Computed values

At the PBEsol+DMFT level, Rh3Co2 [R-3m] shows a largest lasting magnetic moment of any d shell in the paramagnetic regime of 0.954 μB, a largest equal-time local magnetic moment of any d shell of 1.709 μB and a mass enhancement m*/m of 2.041. According to PBEsol+DMFT, NiCo6Ag [#123] has a largest lasting magnetic moment of any d shell in the paramagnetic regime of 1.275 μB, a largest equal-time local magnetic moment of any d shell of 1.746 μB and a mass enhancement m*/m of 3.063. At the PBEsol+DMFT level, IrCoNi2Al4 [Cm] shows a largest lasting magnetic moment of any d shell in the paramagnetic regime of 0.400 μB, a largest equal-time local magnetic moment of any d shell of 1.352 μB and a mass enhancement m*/m of 1.393. According to PBEsol+DMFT, TaCo2In [P4/mmm] has a largest lasting magnetic moment of any d shell in the paramagnetic regime of 0.398 μB, a largest equal-time local magnetic moment of any d shell of 1.450 μB and a mass enhancement m*/m of 1.629. At the PBEsol+DMFT level, Co2Cu3Al3 [Pmmm] shows a largest lasting magnetic moment of any d shell in the paramagnetic regime of 0.325 μB, a largest equal-time local magnetic moment of any d shell of 1.377 μB and a mass enhancement m*/m of 1.556. According to PBEsol+DMFT, Co2Ge [#62] (+0.8% uniaxial strain along [010]) has a largest lasting magnetic moment of any d shell in the paramagnetic regime of 0.347 μB, a largest equal-time local magnetic moment of any d shell of 1.437 μB and a mass enhancement m*/m of 1.662. According to PBEsol+DMFT, LiVRhTl [F-43m] has a largest lasting magnetic moment of any d shell in the paramagnetic regime of 0.320 μB and a largest equal-time local magnetic moment of any d shell of 2.130 μB. At the PBEsol+DMFT level, Ba3CoNb2O9 [#164] (+2.25% shear strain between [0001] and [11-20]) shows a largest lasting magnetic moment of any d shell in the paramagnetic regime of 2.835 μB and a largest equal-time local magnetic moment of any d shell of 2.872 μB. According to PBEsol+DMFT, LaIrFeB2 [I-4m2] has a largest lasting magnetic moment of any d shell in the paramagnetic regime of 0.231 μB, a largest equal-time local magnetic moment of any d shell of 1.727 μB and a mass enhancement m*/m of 1.215. At the PBEsol+DMFT level, Mn3B4 [Immm] (+2% biaxial strain in the (010) plane, other dimensions held) shows a largest lasting magnetic moment of any d shell in the paramagnetic regime of 1.380 μB, a largest equal-time local magnetic moment of any d shell of 2.286 μB and a mass enhancement m*/m of 3.526. According to PBEsol+DMFT, Ti3Cu4 [#139] has a largest lasting magnetic moment of any d shell in the paramagnetic regime of 0.385 μB, a largest equal-time local magnetic moment of any d shell of 1.700 μB and a mass enhancement m*/m of 1.330. At the PBEsol+DMFT level, SrLaRu2Ge2 [#99] (+6.75% shear strain between [100] and [001]) shows a largest lasting magnetic moment of any d shell in the paramagnetic regime of 0.069 μB, a largest equal-time local magnetic moment of any d shell of 1.459 μB and a mass enhancement m*/m of 1.058.